According to r2SCAN, CoGeS₃ (P4₂/mcm, No. 132) has a net moment of 0.00 μB/atom. At the r2SCAN+rVV10 level, ZnCoS2 (P3m1) shows a net moment of 0.00 μB/atom. At the r2SCAN+rVV10 level, MnSnO₄ (P2₁/c, No. 14) shows a net moment of 0.00 μB/atom. At the r2SCAN+rVV10 level, Li₃Ti₃Cl₁₄ (P1, No. 1) (remark: the magnetic order is undecided) shows a net moment of 0.05 μB/atom. According to PBE, La3Ir5Si (C2/m) has a net moment of 0.00 μB/atom. At the r2SCAN+rVV10 level, KTaF6 (F-43m) shows a net moment of 0.00 μB/atom. According to r2SCAN, LuC (Pm3̄m, No. 221) has a net moment of 0.00 μB/atom. According to HSEsol, BaAl2Te4 (P4/nbm) has a net moment of 0.00 μB/atom. According to r2SCAN, Mn₃Al₂Si₄ (C222, No. 21) has a net moment of 0.00 μB/atom. At the r2SCAN level, LiMg(CN₂)(N₃) (P2₁/m, No. 11) shows a net moment of 0.00 μB/atom. According to PBE+U, CsCoO2 (P212121) has a net moment of 0.00 μB/atom. According to r2SCAN+rVV10, Li₂TeI₆ (P3̄1m, No. 162) has a net moment of 0.00 μB/atom. At the r2SCAN+rVV10 level, Ag2UCl6 (P-6) shows a net moment of 0.00 μB/atom. According to r2SCAN+rVV10, Li7Pr2C (P2/m) (remark: 4f moments left out) has a net moment of 0.00 μB/atom. At the r2SCAN level, CuRhS₄ (P2₁/c, No. 14) shows a net moment of 0.00 μB/atom. According to r2SCAN+rVV10, matlockite-type BaBrF (P4/nmm) has a net moment of 0.00 μB/atom.